First-principles data

[PET-OMAD-S (machine-learned potential)] Ga2AlB3N2P4 (Cm), +0.75% biaxial strain in the (001) plane (remark: without LO-TO splitting): top optical phonon = 891 cm⁻¹
[r²SCAN] Pb₃ZnSe₄ (I-42m) (remark: without LO-TO splitting): top optical phonon = 168 cm⁻¹
[PET-OMat-S (machine-learned potential)] Ru₂Pt₃ (R-3m), +2.4% biaxial strain in the (0001) plane, other dimensions held (remark: without LO-TO splitting): top optical phonon = 230 cm⁻¹
[SevenNet-l3i5 (machine-learned potential)] YAuF₆ (R-3) (remark: doubtful: it relaxed to a cell whose proportions differ from the given one's by over 8%; without LO-TO splitting): top optical phonon = 502 cm⁻¹